Simulation summary

According to PBEsol on rescaled r2SCAN geometries, (111) cleavage through a layer of substitutional Os on Rh sites in rhodium [#225] (osmium sheet concentration 4.0/nm², equivalent to 1 in every 4 primitive planar cells, neutral supercell, split at an interlayer distance of 2.19 Å) (remark: not checked against measurements; may be of another magnetic state) has a change in the rigid work of separation per Os atom (from the pure crystal's) of 0.46 eV, a peak traction (in rigid separation, estimated at r2SCAN's peak opening) of 40.3 GPa and a relative change in the peak traction (from the pure crystal's, estimated at r2SCAN's peak opening) of 6.4 %.